Task: estimate the r²SCAN result for LiGeSb (F4̄3m).
Answer: spectral bandwidth of optical hyperbolicity 0.00 eV, C* 0.00, lightness in CIE L*a*b* colour space 97, color coordinate a* 0.00, CIE 1976 colour parameter b* 0.00 and minimum plasma energy over polarizations 3.28 eV